1. Sr2HfTiO6 [Amm2], -2.4% biaxial strain in the (010) plane, other dimensions held: PBE average electron effective mass 1.21 m₀
2. LaScSe3 [P3m1]: r²SCAN average electron effective mass 1.41 m₀